DFT results

## scandium indium nitride ScInN2 (space group P4/mmm, tetragonal)
DFT-PBE results
frequency of the lowest Γ-point optical mode (negative values denote imaginary frequencies): 147.0 cm^-1

## β-AgBiSe2, +3.6% uniaxial strain along [11-20]
DFT-PBEsol results
frequency of the lowest Γ-point optical mode (negative values denote imaginary frequencies): 59.37 cm^-1

## hcp Zn, +2% uniaxial strain along [0001], other dimensions held
PET-OMat-S (machine-learned potential) results
frequency of the lowest Γ-point optical mode (negative values denote imaginary frequencies): 54.94 cm^-1

## Heusler LuCu2In (space group Fm-3m), at 15 GPa
DFT (r2SCAN) results
frequency of the lowest Γ-point optical mode (negative values denote imaginary frequencies): 153.5 cm^-1